Simulation summary

r2SCAN meta-GGA predicts that VCrAlC (P63mc) (remark: metallic, and in good metals electrons carry most of the heat) has a B/G of 1.19, a speed of sound (longitudinal) of 8.19 km s⁻¹, a transverse acoustic velocity of 5.15 km s⁻¹, a v<sub>m</sub> of 5.67 km s⁻¹, a T<sub>D</sub> of 745 K and a minimum lattice thermal conductivity of 2.0 W m⁻¹ K⁻¹.
r2SCAN+U gives FeSO<sub>3</sub> (ferrous sulphite) (R-3) a B/G of 2.52, a speed of sound (longitudinal) of 5.65 km s⁻¹, a transverse acoustic velocity of 2.88 km s⁻¹, a v<sub>m</sub> of 3.23 km s⁻¹, a T<sub>D</sub> of 416 K and a minimum lattice thermal conductivity of 1.2 W m⁻¹ K⁻¹.
r2SCAN meta-GGA predicts that O<sub>4</sub>SbSc (P2<sub>1</sub>/c) has a B/G of 1.89, a speed of sound (longitudinal) of 7.85 km s⁻¹, a transverse acoustic velocity of 4.37 km s⁻¹, a v<sub>m</sub> of 4.87 km s⁻¹, a T<sub>D</sub> of 636 K and a minimum lattice thermal conductivity of 1.8 W m⁻¹ K⁻¹.
r2SCAN meta-GGA predicts that Hf5Sn2C3 (R-3m) (remark: metallic, and in good metals electrons carry most of the heat) has a B/G of 1.44, a speed of sound (longitudinal) of 5.12 km s⁻¹, a transverse acoustic velocity of 3.07 km s⁻¹, a v<sub>m</sub> of 3.40 km s⁻¹, a T<sub>D</sub> of 399 K and a minimum lattice thermal conductivity of 0.97 W m⁻¹ K⁻¹.